First-principles data

compound	case	theory	remark	desorption energy of the volatile etch product [eV]
fluorinated (0001)-oriented alpha-phase Al2O3, fluorine areal density 15.3×10¹⁴ cm⁻²	reaction Al* + 3 F* → Al vacancy + AlF3(g) at a top Al atom (originally bonded to 3 O and 3 F), 1.37 nm² cell	RPBE//r²SCAN+rVV10	not checked against measurements	2.45